First-principles data

## GaMe3 adsorbed on bare Mo(110), coverage 0.89 per nm², intact
r2SCAN+rVV10 results
remark: at best metastable, as a reacted form is lower in r2SCAN+rVV10
shortest bond from adsorbate Ga to surface Mo: 2.70 Å
shortest bond from adsorbate C to surface Mo: 2.58 Å
largest change in Ga-C bond length on adsorption: 0.073 Å
largest change in C-H bond length on adsorption: 0.034 Å